Relaxed structures from a DFT study of an O vacancy near the interface of amorphous HfO2 on amorphous Al2O3

They can include metastable forms and reference structures, such as a clean host or a free molecule. Learned potentials proposed many of the starting structures, and made any amorphous part.

A periodic cell (Al52Hf40O157, charge -2), relaxed in HSE06:
249
Lattice="11 0 0 0 11 0 0 0 23.3476" pbc="T T T"
Al 7.805 5.732 0.001
Al 3.331 7.171 -0.001
O 0.774 4.528 0.142
Hf 0.065 6.565 0.256
Hf 1.21 9.521 0.331
Hf 4.707 2.298 0.426
O 2.423 0.19 0.496
O 9.686 3.08 0.5
O 3.779 5.457 0.499
O 7.163 7.263 0.616
Hf 8.178 1.844 0.79
Hf 4.535 9.996 0.952
O 1.77 7.626 1.133
Hf 8.084 8.955 1.075
O 10.065 8.224 1.154
O 4.447 7.82 1.309
O 8.614 10.988 1.444
O 7.483 4.972 1.592
O 1.008 1.95 1.667
Hf 5.364 5.799 1.846
O 6.332 9.834 1.776
O 5.067 3.739 1.938
O 4.403 1.134 1.982
O 10.187 5.623 1.997
Hf 0.076 3.774 2.15
O 0.855 9.905 2.316
O 7.047 1.743 2.561
O 3.406 9.918 2.586
Hf 2.348 0.719 2.746
O 1.638 4.412 3.043
Hf 2.915 7.973 3.045
Hf 10.655 8.39 3.161
O 8.451 9.044 3.152
O 3.902 6.242 3.282
Hf 8.444 5.262 3.35
Hf 7.393 10.898 3.38
O 9.555 3.481 3.534
O 6.599 6.448 3.476
Hf 5.306 2.593 3.648
O 1.171 7.235 3.648
O 3.493 1.803 4.121
O 9.441 6.97 4.159
O 7.097 3.936 4.317
O 1.274 0.837 4.436
O 8.992 0.55 4.455
O 4.541 4.194 4.576
Hf 2.64 5.101 4.61
Hf 7.484 7.923 4.724
O 6.358 9.718 4.679
O 3.266 8.527 4.896
O 10.783 9.152 5.003
O 6.489 1.501 5.082
Hf 8.404 2.485 5.056
Hf 10.791 0.106 5.514
O 1.918 3.479 5.573
Hf 5.759 5.521 5.591
O 7.788 6.003 5.678
O 5.794 7.554 5.848
O 1.368 6.033 5.994
Hf 4.663 9.255 6.019
O 4.193 0.234 6.059
Hf 2.652 1.6 6.116
O 10.091 5.094 6.141
Hf 10.585 7.176 6.111
O 10.278 2.06 6.175
O 8.569 8.604 6.211
O 3.841 5.846 6.358
O 1.412 0.002 6.828
O 8.114 3.17 6.888
O 4.366 2.796 6.972
Hf 0.651 4.111 7.028
Hf 5.643 1.211 7.223
O 0.963 8.158 7.338
O 9.909 10.598 7.411
O 7.737 0.808 7.485
O 6.299 5.001 7.468
Hf 8.448 5.103 7.474
Hf 2.659 6.868 7.646
Hf 7.944 9.82 7.594
O 5.913 10.078 7.633
O 1.597 2.397 7.829
O 9.582 6.936 7.849
O 3.711 8.663 7.806
Hf 9.428 1.782 8.106
O 10.071 3.785 8.409
O 1.452 5.368 8.37
Hf 0.648 9.878 8.393
O 3.902 0.766 8.625
Hf 4.899 4.063 8.622
O 6.013 2.357 8.898
O 4.024 5.911 9.119
O 10.96 0.78 9.372
O 8.373 9.217 9.386
Hf 4.312 9.877 9.424
O 8.376 5.458 9.503
Hf 2.235 1.592 9.601
O 3.209 3.448 9.616
O 2.125 10.345 9.682
Hf 9.408 7.323 9.886
O 10.997 8.636 9.925
O 8.823 2.184 9.971
O 2.261 7.264 10.136
O 5.721 8.457 10.075
Hf 2.247 5.16 10.243
O 5.903 10.975 10.329
Hf 9.561 4.044 10.534
O 0.759 3.806 10.581
O 5.648 3.98 10.727
Hf 5.617 1.889 10.847
O 10.416 6.029 11.055
Hf 4.247 7.123 11.08
Hf 7.161 9.536 11.055
O 3.731 1.488 11.232
O 3.632 9.147 11.23
Hf 10.19 0.783 11.304
Hf 1.59 8.818 11.426
O 8.307 7.825 11.501
O 1.295 1.448 11.561
O 8.249 0.235 11.774
O 8.196 4.424 12.044
O 10.135 2.651 12.095
Al 6.451 4.761 12.056
O 6.039 6.475 12.101
O 0.002 10.123 12.138
Al 0.832 3.171 12.227
Al 2.74 1.217 12.716
O 6.474 2.056 12.682
Al 10.635 6.262 12.804
Al 7.387 7.307 12.984
O 0.878 7.506 12.952
O 6.783 9.082 13.015
O 0.517 4.746 13.133
Al 8.129 1.301 13.312
O 2.121 10.512 13.293
O 2.196 2.906 13.363
Al 2.608 6.756 13.468
O 4.258 0.661 13.636
O 8.956 6.321 13.605
O 9.82 0.723 13.713
O 6.538 4.524 13.86
Al 0.337 10.672 13.891
Al 8.32 4.518 13.959
Al 5.644 1.538 14.183
O 3.433 8.267 14.21
O 8.628 2.796 14.293
Al 3.569 10.069 14.319
O 7.023 0.455 14.527
Al 1.507 4.146 14.649
O 4.378 5.835 14.587
Al 6.813 9.68 14.682
O 6.697 7.334 14.78
O 0.847 1.209 14.93
Al 10.217 2.117 14.922
O 1.925 5.889 15.026
Al 4.815 7.491 15.062
Al 5.374 4.571 15.159
O 10.806 9.651 15.241
O 5.245 2.742 15.448
O 10.835 3.798 15.386
O 5.175 9.554 15.368
O 8.221 9.167 15.629
O 8.407 5.179 15.816
O 3.135 10.934 15.815
Al 8.191 7.28 15.863
Al 2.192 1.415 16.032
O 2.408 3.25 15.975
O 9.963 7.064 16.211
O 9.65 1.212 16.337
Al 9.327 10.41 16.343
Al 10.252 5.181 16.433
Al 0.039 8.44 16.499
O 4.265 7.338 16.745
Al 2.309 6.284 16.753
O 5.851 4.861 16.91
Al 4.366 10.33 17.015
Al 5.532 2.382 17.216
O 1.607 7.929 17.153
O 0.748 5.512 17.339
O 7.268 2.856 17.415
Al 7.628 4.679 17.352
O 5.365 0.705 17.522
O 7.351 7.156 17.482
Al 8.535 1.658 17.577
O 10.337 9.683 17.642
O 8.021 10.989 17.61
O 2.49 1.601 17.747
Al 2.527 3.435 17.765
Al 5.612 7.621 17.818
O 3.19 5.19 17.896
O 9.617 4.408 17.964
O 5.494 9.324 18.05
O 2.947 10.094 18.189
O 4.408 3.179 18.435
Al 4.893 4.991 18.452
Al 2.12 8.67 18.669
Al 6.805 10.326 18.656
O 1.18 3.56 18.959
Al 0.176 5.058 19.011
O 9.168 2.064 19.143
O 7.64 5.151 19.088
Al 2.69 0.533 19.229
O 5.323 6.582 19.18
Al 10.699 10.383 19.225
Al 8.011 7.016 19.256
O 0.86 0.649 19.536
O 9.723 6.943 19.521
O 7.619 8.914 19.469
Al 8.839 3.859 19.588
O 0.699 9.01 19.683
O 3.065 7.938 19.936
O 1.119 6.273 19.958
O 6.718 0.451 20.109
Al 1.007 2.315 20.193
O 2.755 1.998 20.296
O 5.365 4.451 20.278
Al 3.981 3.224 20.375
O 9.465 10.79 20.389
Al 8.283 1.291 20.523
Al 0.017 7.579 20.459
O 3.795 10.663 20.518
O 10.282 4.247 20.553
O 7.844 3.051 20.844
Al 2.701 6.329 20.764
Al 5.749 6.112 20.972
O 7.266 7.033 20.977
O 2.991 4.551 21.102
Al 3.992 8.911 21.124
Al 5.29 0.332 21.245
Al 7.253 8.77 21.175
O 5.072 2.265 21.413
O 5.667 9.401 21.54
Al 6.396 3.512 21.628
O 4.338 6.982 21.7
O 0.497 2.43 21.906
Al 9.55 10.643 22.132
O 0.083 8.096 22.172
O 8.497 1.033 22.295
Al 10.395 3.89 22.353
O 6.438 5.123 22.392
O 1.958 6.362 22.413
O 8.39 9.331 22.42
O 9.463 5.551 22.724
O 3.144 8.986 22.765
Al 2.522 4.586 22.879
O 0.086 10.96 22.872
O 5.184 0.413 23.019
O 2.844 2.826 23.218
Al 1.369 1.583 23.276
O 6.633 2.74 23.277

A periodic cell (Al104Hf80O315, charge +2), relaxed in HSE06:
499
Lattice="11 11 0 -11 11 0 0 0 23.3476" pbc="T T T"
Al 3.312 7.171 0.031
Al 3.328 18.15 0.019
O 0.746 4.51 0.125
Hf 0.055 6.543 0.23
O 0.772 15.508 0.173
Hf 0.057 17.544 0.263
Hf 1.215 20.507 0.297
Hf 1.18 9.477 0.358
Hf -6.308 13.268 0.405
Hf 4.694 13.256 0.45
O -1.342 3.073 0.487
O 3.77 5.458 0.525
O -8.581 11.185 0.486
O -1.308 14.063 0.525
O 3.768 16.436 0.534
O 7.098 7.238 0.618
O -3.814 7.278 0.587
O 2.423 11.13 0.612
Hf -2.822 12.843 0.793
Hf 8.16 12.827 0.786
Hf -6.461 9.977 0.963
Hf 4.481 9.999 1.044
O -0.892 8.258 1.133
Hf 8.048 8.923 1.063
Hf -2.901 8.953 1.054
O 1.779 7.599 1.181
O 1.74 18.625 1.173
O -0.991 19.179 1.159
O -6.564 7.797 1.339
O 4.398 7.837 1.369
O -2.384 10.988 1.47
O 8.574 10.972 1.465
O 0.961 1.922 1.641
O -3.554 4.984 1.578
O -3.517 15.97 1.583
O 1.01 12.921 1.719
Hf 5.383 5.781 1.808
O -4.657 9.815 1.776
O 6.309 9.817 1.791
Hf -5.67 5.778 1.874
O -5.927 14.719 1.925
O -0.83 5.626 1.997
O -6.585 12.113 1.983
O 4.395 12.092 2.026
O 5.041 14.72 1.981
O -0.811 16.602 2.019
Hf 0.027 3.74 2.095
Hf 0.096 14.758 2.17
O 0.837 20.916 2.29
O 0.899 9.852 2.374
O -7.608 9.908 2.595
O -3.924 12.738 2.619
O 7.049 12.757 2.608
Hf -8.681 11.701 2.704
O 3.469 9.883 2.841
Hf 2.352 11.691 2.803
O 1.663 4.348 2.927
Hf 2.891 7.939 3.105
Hf -0.35 8.347 3.145
O -2.539 9.014 3.146
O 8.438 9.042 3.149
O 1.634 15.42 3.103
Hf 2.897 18.975 3.069
Hf -0.349 19.415 3.128
Hf -2.573 5.259 3.302
O 3.917 6.241 3.32
Hf -3.579 10.868 3.35
Hf 7.387 10.888 3.34
Hf -2.526 16.263 3.324
O 3.891 17.246 3.33
O -1.46 3.479 3.522
O -4.398 6.445 3.515
O -1.451 14.476 3.545
O -4.403 17.436 3.477
O 1.16 7.182 3.64
Hf -5.703 13.563 3.62
Hf 5.294 13.613 3.691
O 1.147 18.266 3.719
O -7.54 12.797 4.093
O -1.556 17.991 4.15
O -1.588 6.951 4.183
O 3.481 12.83 4.159
O -3.918 14.951 4.319
O -3.89 3.97 4.352
O -9.756 11.826 4.407
Hf 2.605 5 4.47
O -2.019 11.537 4.492
O 8.952 11.56 4.476
O 1.29 11.813 4.509
O -6.477 15.177 4.524
O 4.548 15.216 4.648
Hf 2.652 16.113 4.645
Hf -3.541 7.927 4.729
Hf 7.496 7.924 4.707
O -4.639 9.735 4.688
O 6.322 9.715 4.665
O -7.735 8.53 4.937
O -0.219 9.139 4.981
Hf -2.604 13.491 5.044
O -0.254 20.178 4.989
Hf 8.387 13.504 5.058
O 3.182 8.161 5.238
O -4.536 12.552 5.167
O 6.453 12.555 5.174
O 1.816 3.475 5.531
Hf -0.237 11.084 5.518
Hf 10.754 11.123 5.478
Hf -5.189 16.508 5.464
O 1.923 14.495 5.617
O -3.178 17.003 5.64
Hf -5.253 5.553 5.672
O -3.228 6.066 5.8
O 5.768 7.522 5.822
O 1.364 6.014 5.882
O -5.214 7.586 5.888
Hf -6.333 9.289 6.022
Hf 4.701 9.271 5.979
Hf -8.389 12.609 6.04
Hf -0.39 18.191 6.045
Hf -0.563 7.228 6.113
O 4.166 11.213 6.065
O -6.827 11.257 6.111
Hf 2.629 12.609 6.128
O -0.873 16.108 6.133
O 1.39 17.062 6.052
O -0.733 2.07 6.172
O -0.907 5.147 6.216
O -2.413 8.633 6.213
O 8.537 8.63 6.207
O -0.711 13.04 6.186
O 3.852 16.864 6.487
O 3.911 5.545 6.56
O -9.597 11.061 6.824
O -6.709 13.775 6.82
O -2.856 3.187 6.924
O 1.429 10.976 6.891
O -2.842 14.185 6.89
Hf 0.689 4.197 7.047
O 4.342 13.768 7.028
Hf 2.639 7.043 7.144
Hf 0.681 15.155 7.059
Hf 5.633 12.202 7.21
Hf -5.344 12.259 7.204
O 0.885 8.187 7.304
O 0.971 19.23 7.3
O -1.075 10.6 7.426
O 9.911 10.632 7.426
O -4.647 16.046 7.409
O -4.705 4.976 7.541
Hf -2.569 5.121 7.518
O 7.718 11.817 7.532
Hf -2.519 16.131 7.454
Hf -3.043 9.837 7.628
Hf 7.95 9.836 7.595
O 5.887 10.037 7.631
O -3.256 11.832 7.589
O -5.083 10.139 7.675
Hf 2.605 17.983 7.667
O 1.639 2.493 7.84
O 3.69 8.675 7.81
O -1.374 17.97 7.819
O -1.469 6.996 7.902
O -7.26 8.725 7.855
O 1.591 13.405 7.861
Hf -1.564 1.811 8.075
Hf -1.547 12.82 8.089
Hf -6.281 15.2 8.193
O -0.884 3.825 8.44
O 1.566 5.581 8.374
Hf 0.665 9.925 8.408
O -0.908 14.832 8.415
O 1.539 16.375 8.419
Hf 0.67 20.949 8.355
O 3.877 11.709 8.661
O -7.038 11.882 8.727
Hf 4.903 15.011 8.66
O -5.068 13.618 8.782
O 5.994 13.307 8.944
O 3.997 6.03 9.254
O 4.171 16.897 9.324
O 0.012 0.844 9.377
O 8.394 9.241 9.389
O -2.503 9.289 9.424
Hf 4.268 9.826 9.414
Hf -6.665 9.999 9.433
O -0.012 11.767 9.394
O -2.582 16.523 9.51
O 3.33 3.51 9.587
O -2.612 5.501 9.563
Hf 2.25 12.632 9.622
Hf -8.838 12.657 9.638
O -8.849 10.412 9.708
O 3.188 14.509 9.675
O 2.134 10.359 9.816
Hf -1.535 7.318 9.913
O 2.3 18.333 9.937
Hf -1.545 18.359 9.851
O 0.037 19.699 9.903
O -2.136 2.179 9.986
O -5.179 8.54 10.031
O 0.239 8.486 10.007
O -2.074 13.229 10.01
O 5.808 8.414 10.065
Hf 2.283 5.085 10.176
Hf 2.241 16.25 10.3
O -5.108 11.084 10.422
O 0.955 3.644 10.497
Hf -1.449 4.044 10.53
O 5.786 10.87 10.468
Hf -1.392 15.119 10.536
O 0.799 14.857 10.578
Hf -5.569 13.107 10.702
O 5.622 14.947 10.785
Hf 4.74 6.947 10.88
Hf -6.459 7.196 10.857
O 3.436 8.556 10.932
Hf 5.629 12.85 10.897
O -5.485 15.162 10.916
O -0.441 5.955 10.995
O -0.476 17.089 11.026
Hf 7.269 9.603 11.096
Hf -3.741 9.69 11.077
O -7.351 9.024 11.217
O -7.384 12.566 11.246
Hf -0.818 0.86 11.312
Hf -0.829 11.945 11.306
O 3.732 12.514 11.257
Hf 1.539 19.919 11.369
O -2.587 7.907 11.509
O -2.579 18.893 11.508
O 1.234 1.402 11.645
Hf 1.468 9.043 11.559
O 1.296 12.488 11.586
O 3.096 6.016 11.844
O -2.735 11.33 11.776
O 8.211 11.306 11.758
O -2.79 4.407 12.021
Al -4.512 4.76 12.046
O -4.846 6.509 11.987
O 3.252 16.981 12.006
O -0.809 2.758 12.082
O 6.26 6.47 12.111
O -0.08 10.184 12.147
O -0.808 13.769 12.14
O -2.709 15.455 12.079
O -0.041 21.107 12.097
Al 0.903 3.165 12.227
Al 0.894 14.229 12.236
Al -4.437 15.694 12.156
O -4.599 13.156 12.584
Al -8.289 12.194 12.748
Al 2.746 12.268 12.738
O 6.447 13.064 12.728
Al -0.249 6.231 12.755
O 1.076 7.464 12.828
Al -0.226 17.304 12.779
O 1.144 18.473 12.816
Al -3.513 7.341 12.956
O -4.163 9.114 12.981
O 6.871 9.092 13.017
Al -3.432 18.341 13.011
O 0.704 4.773 13.073
O 0.677 15.816 13.118
O -8.891 10.431 13.216
O 2.125 10.454 13.18
Al 8.092 12.325 13.345
Al -2.925 12.399 13.295
O 2.249 2.897 13.373
O 2.251 13.94 13.372
O -1.919 6.289 13.521
Al 2.725 6.601 13.568
O -6.78 11.64 13.621
O 9.822 11.756 13.636
O -1.889 17.359 13.596
Al 2.77 17.611 13.634
O 4.218 11.657 13.668
O -1.208 11.793 13.687
O -4.437 4.596 13.834
O 3.542 8.205 13.903
Al 0.274 10.738 13.912
O -4.373 15.604 13.929
Al 0.323 21.666 13.865
Al -2.65 4.54 13.957
O -7.442 8.205 13.982
Al -2.588 15.576 14.022
Al -5.42 12.604 14.091
Al 5.61 12.539 14.225
O -2.378 2.807 14.275
Al -7.423 10.021 14.261
Al 3.573 10.026 14.276
O -2.394 13.834 14.299
O 4.369 5.87 14.369
O -4.033 11.529 14.453
O 7.006 11.459 14.54
O 4.38 16.883 14.478
Al -4.183 9.765 14.636
Al 1.521 4.086 14.673
O -4.235 7.303 14.712
Al 6.825 9.691 14.688
Al 1.513 15.115 14.698
O 6.761 7.322 14.756
O 0.851 1.194 14.878
Al -0.788 2.121 14.897
O 0.856 12.222 14.878
Al -0.811 13.149 14.915
O 1.96 5.845 15.046
Al -6.094 7.549 15.014
Al 4.89 7.532 14.966
Al -5.641 15.625 15.117
Al 5.384 15.622 15.124
O 1.964 16.856 15.082
O -0.198 9.655 15.211
O -0.199 20.639 15.207
O -0.18 3.82 15.309
O -5.822 9.511 15.283
O 5.145 9.496 15.26
O -5.815 13.816 15.348
O -0.191 14.84 15.336
O 5.209 13.818 15.387
O -2.802 9.213 15.598
O 8.219 9.174 15.641
O -2.591 5.196 15.776
O -7.935 10.816 15.772
O 3.026 10.795 15.777
O -2.564 16.223 15.828
Al -2.816 7.332 15.883
Al -2.789 18.303 15.915
O 2.381 3.196 15.986
Al -8.822 12.344 16.034
Al 2.176 12.351 16.046
O 2.378 14.198 15.997
O -1.046 7.095 16.182
O -1.017 18.09 16.236
O -1.367 12.226 16.32
O 9.621 12.209 16.296
Al -0.785 5.184 16.411
Al -1.7 10.43 16.356
Al 9.319 10.412 16.358
Al 0.034 8.463 16.499
Al -0.751 16.203 16.467
Al 0.06 19.465 16.506
O 4.316 7.328 16.627
O -6.689 7.352 16.674
Al 2.24 6.258 16.792
Al 2.289 17.268 16.818
O -5.181 15.898 16.862
O 5.848 15.889 16.871
Al -6.66 10.324 17
Al 4.32 10.313 17
O 1.609 7.928 17.142
Al -5.511 13.414 17.122
Al 5.498 13.409 17.152
O 1.625 18.929 17.157
Al -3.369 4.656 17.315
O 0.691 5.514 17.329
O -5.71 11.746 17.334
O 5.284 11.734 17.273
O -3.769 13.871 17.332
Al -3.399 15.681 17.33
O 7.239 13.847 17.35
O 0.744 16.503 17.361
O -3.651 7.181 17.473
O -3.652 18.151 17.492
O -0.665 9.708 17.625
O -3.003 10.991 17.596
O 8.01 10.975 17.609
Al -2.513 12.67 17.552
Al 8.501 12.652 17.551
O -0.64 20.711 17.631
O 2.488 12.548 17.748
O -8.533 12.552 17.741
Al 2.523 3.39 17.774
Al -5.392 7.633 17.812
Al 5.602 7.616 17.785
Al 2.543 14.391 17.787
O -1.435 4.374 17.913
O 3.165 5.184 17.872
O 3.203 16.177 17.897
O 5.522 9.339 17.99
O -5.479 9.351 18.022
O -1.383 15.395 17.968
O -8.043 10.075 18.201
O 2.954 10.069 18.206
Al 4.87 4.99 18.435
O -6.609 14.181 18.393
O 4.411 14.167 18.412
Al 4.911 15.982 18.449
Al 2.104 8.657 18.686
Al 6.864 10.246 18.688
Al -4.132 10.261 18.691
Al 2.115 19.664 18.693
O 1.152 3.555 18.936
Al 0.134 5.06 19.015
O 1.188 14.54 18.964
Al 0.173 16.03 19.037
O -1.883 2.052 19.122
O -3.395 5.126 19.054
O -1.892 13.064 19.119
O -3.385 16.126 19.066
O -5.676 6.586 19.17
O 5.29 6.587 19.156
Al -0.307 10.391 19.224
Al -8.317 11.514 19.243
Al -0.305 21.378 19.237
Al -2.992 6.972 19.253
Al 2.683 11.51 19.255
Al -2.996 17.971 19.273
O -1.268 6.862 19.485
O -3.337 8.871 19.488
O 7.64 8.86 19.492
O -1.284 17.891 19.544
Al -2.198 3.836 19.57
O -10.144 11.635 19.555
O 0.859 11.641 19.56
Al -2.173 14.848 19.587
O 0.659 8.989 19.661
O 0.675 19.987 19.682
O 1.115 6.254 19.957
O 3.04 7.932 19.958
O 1.115 17.248 19.982
O 3.054 18.918 19.952
O -4.292 11.434 20.091
O 6.689 11.429 20.081
Al 0.997 2.313 20.178
Al 1.014 13.311 20.22
O -8.25 13.005 20.27
O 2.764 12.992 20.288
O -5.65 15.444 20.26
O 5.353 15.438 20.269
Al -0.001 7.552 20.441
O -1.543 10.804 20.38
O 9.44 10.783 20.381
Al -7.026 14.224 20.38
Al 3.983 14.213 20.393
O -0.75 4.233 20.525
O -7.221 10.647 20.535
O 3.769 10.647 20.545
Al -2.735 12.293 20.523
Al 8.253 12.277 20.516
Al 0.009 18.555 20.47
O -0.718 15.199 20.561
Al 2.683 6.322 20.785
Al 2.693 17.307 20.792
O 7.833 14.039 20.859
O -3.162 14.053 20.86
Al -5.265 6.097 20.971
Al 5.709 6.097 20.973
O -3.726 6.993 20.982
O -3.753 17.986 20.992
O 2.987 4.547 21.12
Al -7.009 8.889 21.133
O 2.988 15.528 21.137
Al -3.734 8.731 21.195
Al 7.239 8.724 21.195
Al 3.971 8.898 21.153
Al -5.714 11.305 21.238
Al 5.276 11.298 21.261
O 5.067 13.244 21.438
O -5.939 13.254 21.418
O -5.325 9.374 21.518
O 5.661 9.383 21.517
Al -4.616 14.498 21.634
Al 6.383 14.493 21.644
O -6.67 6.962 21.714
O 4.319 6.981 21.72
O 0.475 2.423 21.888
O 0.51 13.41 21.938
Al 9.535 10.626 22.122
Al -1.432 10.655 22.121
O 0.075 8.068 22.157
O 0.092 19.089 22.185
Al -0.629 3.877 22.321
O -2.497 12.033 22.302
O 8.46 12.003 22.299
O -4.591 5.105 22.395
O 1.943 6.352 22.439
O -2.588 9.335 22.412
O 8.383 9.303 22.425
Al -0.604 14.861 22.367
O -4.612 16.103 22.411
O 1.952 17.344 22.445
O -1.551 5.538 22.717
O -1.544 16.534 22.732
O -7.851 8.964 22.785
O 3.118 8.978 22.799
Al 2.513 4.573 22.895
O -10.926 10.948 22.861
O 0.104 10.956 22.892
Al 2.516 15.554 22.906
O -5.821 11.382 23.014
O 5.139 11.366 23.048
O -8.174 13.814 23.225
Al 1.346 1.566 23.251
Al -3.219 5.735 23.319
Al 1.357 12.541 23.321
O -4.376 13.718 23.288
O 6.61 13.727 23.307
O 2.835 13.785 23.257
Al -3.214 16.721 23.322
